Computed values

With r2SCAN on HSE06 geometries, we obtain for Ga-site Mn complexed with Ga-site In in wurtzite GaN (charge +1, spin 3/2, about C1 symmetry, nucleus: Ga with 4 N at 1.93 to 1.97 Å, 3.21 Å from the atom with the most spin) a ⁶⁹Ga quadrupolar coupling constant CQ of 11.3 MHz and a spin density integrated over the atom's Voronoi cell of 0.014 electrons.
With PBEsol on HSE06 geometries, we obtain for Pd on Ga's site in β-Ga2O3 (space group C2/m) (charge -1, spin 1, on the Ga site with 6 O at a mean 2.00 Å, about Cs symmetry, nucleus: Ga with 4 O at 1.79 to 1.87 Å, 3.4 Å from the atom with the most spin, mean of 2 alike) a ⁶⁹Ga quadrupolar coupling constant CQ of 21.7 MHz and a spin density integrated over the atom's Voronoi cell of 0.006 electrons.